DFT results

surface reaction CHCCH_ads → CHC_ads + CH_ads over Rh(111) / harmonic transition-state theory on optB88-vdW//rev-vdW-DF2 (remark: the same calculation in rev-vdW-DF2 missed its lab check on barriers) / log10 of the rate constant of the forward reaction in s⁻¹ at 200 °C: -0.6 / log10 of the rate constant of the forward reaction in s⁻¹ at 300 °C: 1.9 / log10 of the rate constant of the forward reaction in s⁻¹ at 400 °C: 3.6 / common logarithm of the rate constant of the back reaction in s⁻¹ per site, at 300 °C and unit coverages: 1.6